{"formula": "Al₂O₃-covered, arsenic-terminated In₀.₅Ga₀.₅As(001)", "case": "O atom (bonded to 4 Al at 1.84 to 2.19 Å; 1.8 Å into the amorphous Al2O3 from the interface) in a stack", "xc": "PBEsol ΔSCF on HSE06 geometries", "remark": "atoms' shifts narrowly missed their lab check; one small model of the interface; the alloy is an ordered stand-in", "O 1s CLS vs. mean BE inside a-Al₂O₃ [eV]": 0.26, "initial-state component of the oxygen 1s chemical shift from the mean peak position inside the amorphous Al₂O₃ [eV]": 0.97, "total minus initial-state O 1s core-level shift (both relative to the mean line inside the amorphous Al₂O₃) [eV]": -0.71}
{"formula": "gaseous PCl2(NHMe)", "case": "name: dichloro(methylamino)phosphine", "xc": "PBE0-D3(BJ)//ωB97X-D3(BJ)", "remark": "not checked against measurements", "vertical ionisation energy (VIE) [eV]": 9.69, "AIE [eV]": 8.65, "adiabatic EA (anion relaxes to weakly associated fragments) [eV]": 1.05, "vertical detachment energy (VDE) of the anion as a loosely bound fragment complex [eV]": 3.57}
{"formula": "the reaction HCN* → CH* + N* on Al-terminated θ-CuAl2(001)", "xc": "rev-vdW-DF2", "remark": "this method missed its lab check", "ETS − E(gas-phase reactant) [eV]": -0.73}
{"formula": "baddeleyite-type hafnium oxide", "case": "Pb(Hf), total spin moment of 0 μB in the 0 charge state and 1 μB in the -1 charge state", "xc": "DD-r²SCAN", "remark": "one charge is never the lowest (negative U)", "(0/−1) level relative to the valence band maximum [eV]": 3.81, "(0/−1) level's depth below the conduction band minimum [eV]": 2.77}
{"formula": "the reaction Ir(MeCp)* + O* → Ir(cyclo[C(CH2)CHCHCHCH])* + OH* on Ir(211)", "xc": "RPBE//rev-vdW-DF2", "remark": "this method puts whole depositions too far uphill", "energy of reaction with all species adsorbed separately [eV]": -0.28}
{"formula": "amorphous InGaZnO₄ quenched at 3 K/ps", "case": "O atom (bonded to 2 In and 2 Ga; 3.08 Å from the defect) at an O vacancy (charge 0; the missing O was bonded to 3 In; nearest metals In at 1.9 Å, In at 2.0 Å, In at 2.1 Å, Zn at 2.9 Å and Ga at 3.4 Å)", "xc": "r²SCAN", "remark": "not checked against measurements; a learned potential made the glass; with the core hole its sign may differ", "initial-state ΔBE(O 1s) vs. the O mean in the defect-free film [eV]": 0.52, "initial-state O 1s core-level binding energy shift relative to the same atom in the defect-free structure [eV]": 0.03}
{"formula": "hydrogen interstitial (H_i) in a-In-Ga-Zn-O with In:Ga:Zn = 1:3:2", "case": "168-atom supercell, sample 4, EF at the CBM, referenced to ½H₂", "xc": "DD-PBE0", "remark": "a learned potential made the glass; the activation energy is too high, to judge by measurements", "combined formation (lowest) and long-range migration energy, E_f + Eb, in the +1 charge state [eV]": 1.05}
{"formula": "clean Mo(110) surface", "case": "surface Mo atom (bonded to 10 Mo, and to 2 C of the adsorbate; level with the adsorbate-free surface's top heavy atom) beside the adsorbed product of the step W(CO)6 → W(CO)5* + CO*, at a coverage of 0.89/nm²", "xc": "r²SCAN on r²SCAN+rVV10 geometries", "remark": "the product may have lower forms", "Bader charge on Mo in the ground state [e]": 0.37, "Bader charge on Mo in the core-hole state, including the charge of the hole [e]": -0.10}